Computed values

We ran r2SCAN+rVV10//rev-vdW-DF2 on H-H bond scission in adsorbed H2 to give 2 H* on Rh(111) precovered by 9.9 O nm⁻² (1.01 nm² surface supercell) (remark: the same calculation in rev-vdW-DF2 missed its lab check on clean surfaces' barriers; the layer rearranges into a higher form than its reference, and a lower one may exist; the search may have missed a lower arrangement of the layer; getting through the layer probably has a higher barrier; the slab's lower magnetic state isn't used) and found that its activation barrier from the adsorbed reactant is 0.23 eV, its reverse activation barrier from the separately adsorbed products is 0.47 eV and its energy of the transition state relative to the gas-phase reactant is 0.15 eV.
We ran PBEsol on r2SCAN+rVV10 geometries on an isolated slab with 3 metal-atom layers built from bulk antipolar Pbca ZrO2 in the (201) orientation (orientation given in the axes of a 10.1 × 5.3 × 5.1 Å cell, both faces clean) (remark: not checked against measurements) and found that its energy of the crystal that it was cut from relative to the bulk monoclinic (P21/c) phase is 41.0 meV per cation.
We ran r2SCAN+rVV10 on the etch step *TiF2 + HCl(g) → *TiF2-Cl + H (on 1 O) (HCl splitting its H-Cl bond) on fluorine-covered rutile TiO2(110) slab with 5.2 atop and 5.2 bridge-site F atoms per nm² (1.15 nm² cell, site where one titanium atom initially has bonds of 1.86, 1.90, 1.90 and 2.02 Å to oxygen and 1.97 and 1.97 Å to fluorine) (remark: a surface atom is also pulled from its site; sensitive to the slab's thickness; the surface is metastable, as it has a lower form) and found that its zero-point correction to the reaction energy (from the separated reactants to the product) is 0.17 eV.
We ran r2SCAN+rVV10 on the reaction N-H* + AlHMe2 → N-AlMe2* + H2 (AlHMe2 = hydridodimethylaluminium) on a-Si3N4 surface bearing 4.3 NH2 groups and 4.3 NH groups per nm² (1.16 nm² surface unit cell) (remark: not checked against measurements; its edge-sharing tetrahedra may be unusually reactive; one patch of a glass that a learned potential made; the slab has a lower form) and found that its reaction energy (from the separated reactants to the separated products) is -2.10 eV.
When gaseous NiOI⁻ (triplet, anion of: iodooxonickel) is calculated with ωB97X-D3(BJ), the Hirshfeld charge on the Ni atom is -0.03 e, the Hirshfeld charge on the O atom is -0.53 e, the Hirshfeld charge on the I atom is -0.44 e, the Hirshfeld spin population on the Ni atom is 1.27, the Hirshfeld spin population on the O atom is 0.68 and the Hirshfeld spin population on the I atom is 0.05.
We ran PBE0-D3(BJ)/SMD//B3LYP-D4 on the cleavage of the Si–O bond by aqueous OH⁻ in the Si(OH)F2-OSiH3 cluster model of SiO2 (plus 3 explicit H2O, etchant conc. 1 M, proceeding associatively) (remark: this method missed its lab check; the change with temperature is unreliable) and found that its log10 of the Eyring rate per bond in s⁻¹ (80 °C, 1 mol/L of etchant) is 4.4.
We ran CCSD(T)//ωB97X-D3(BJ) on the gas-phase dissociative ionization e⁻ + GaEt → Ga + C2H5⁺ + 2 e⁻ (remark: not checked against measurements) and found that its thermochemical threshold energy at 0 K is 10.52 eV.
We ran rev-vdW-DF2 on MoCl2 [Cmce] (remark: not checked against measurements) and found that its formation energy is -1.08 eV/atom. In the lab, it shows a formation enthalpy of -285.8 kJ/mol (298.15 K).
We ran r2SCAN+rVV10//rev-vdW-DF2 on the reaction cyclo[CH(SiH2)CHCHCHCH]* → cyclo[CH(SiH)CHCHCHCH]* + H* on Ni-terminated δ-Ni2Si(100) (axes b < a < c) (remark: the same calculation in rev-vdW-DF2 missed its lab check) and found that its activation barrier from the adsorbed reactant is 0.22 eV.
We ran scalar-relativistic Hartree-Fock on a pair of neutral C and P atoms in vacuum (lowest-energy state found, with respect to the isolated atoms) (remark: not checked against measurements) and found that its interaction energy (0.07 Å apart) is 11630.2 eV, its interaction energy (0.1 Å apart) is 6900.3 eV, its interaction energy (0.125 Å apart) is 4852.9 eV, its interaction energy (0.15 Å apart) is 3593.9 eV, its interaction energy (0.2 Å apart) is 2189.4 eV and its interaction energy (0.25 Å apart) is 1438.7 eV.
When a single N-for-O substitution in an amorphous oxide with cation composition In:Ga:Zn = 2:3:1 (4-fold O site, pre-defect distances 1.95/2.12 Å to Ga and 2.13/2.30 Å to In) is calculated with HSE06 hybrid DFT (remark: a learned potential made the glass; not checked against measurements, and a related check on crystals missed; a single hole may be bound too weakly; one site in one model), the transition level below conduction band (+1/0) is 0.76 eV, the transition level below conduction band (0/-1) is 1.21 eV, the transition level above valence band (+1/0) is 1.74 eV and the transition level above valence band (0/-1) is 1.29 eV.
We ran PBE0-D3(BJ)//ωB97X-D3(BJ) on the gas-phase dissociative ionization e⁻ + GePhCl3 → GePhCl2 + Cl⁺ + 2 e⁻ (remark: not checked against measurements) and found that its thermochemical threshold energy at 0 K is 16.88 eV.
When Ir(MeCp)(chd) adsorbed on Ir(111) precovered with 5.6 NH per nm² (1.61 nm² cell, chd: 1,3-cyclohexadiene) is calculated with rev-vdW-DF2 (remark: this method missed its lab check on clean surfaces; the layer has a lower arrangement that the search missed; the search may have missed a lower arrangement of the layer; it binds differently on the clean surface), the change in adsorption energy from the clean surface (positive if weaker) is 0.19 eV.
We ran r2SCAN+rVV10//rev-vdW-DF2 on SiH2I2 adsorbed on Ni/Si-terminated NiSi(010) (axes b < a < c) (remark: the same calculation in rev-vdW-DF2 missed its lab check on binding energies; some starts fell apart, so it may be short-lived) and found that its harmonic free energy of adsorption at 10 Pa (200 °C) is -0.18 eV, its harmonic free energy of adsorption at 10 Pa (300 °C) is 0.09 eV and its harmonic free energy of adsorption at 10 Pa (400 °C) is 0.35 eV.
We ran transition-state theory on PBE0-D3(BJ) with Lindemann falloff on the gas-phase reaction Ta((CH3)3CN)(N(CH3)2)3 → TaH((CH3)3CN)(N(CH3)2)2 + CH3NCH2 (remark: the same calculation in ωB97M-V missed its lab check on main-group rates; the saddle lies below the separated products) and found that its log10 of the rate constant in s⁻¹ (300 °C, in 100 Pa of N2) is -4.6.
We ran one-shot HSE06 on r2SCAN+rVV10 orbitals and geometries on a substrate-free HfO2 film 6 cation layers thick, cut parallel to the (001) plane of the monoclinic P21/c crystal (adsorbate density 2 HCl/26 Å² on each face) (remark: not checked against measurements; sensitive to the arrangement of H) and found that its change in ionisation energy from the bare film (from the bulk band edge, mean of both faces) is 1.17 eV.